compound & symmetry & method & ΔE$_f$ [eV atom⁻¹] \\
\hline
Ni$_6$ZnAl & P$\bar{6}$m2, No. 187 & DFT-r2SCAN & -0.25 \\
Fe4Zn5 & I4/mmm & DFT-r2SCAN & -0.01 \\
Ca2Pd3PtGa4 & P-4m2 & DFT-r2SCAN & -0.80 \\
Bi2CeTl3S6 & C2/m, #12 & r²SCAN+rVV10 & -0.90 \\
SnGeTe$_3$ & P$\bar{3}$1m, No. 162 & r²SCAN+rVV10 & -0.16 \\
Li$_3$TlU$_2$Se$_6$ & C2/m, No. 12 & r²SCAN+rVV10 & -1.30 \\
Na$_2$PuSbS$_4$ & P2/m, No. 10 & DFT-r2SCAN & -1.34 \\
ScNb$_3$Se$_6$ & P6$_3$/mcm, No. 193 & DFT-r2SCAN & -1.30 \\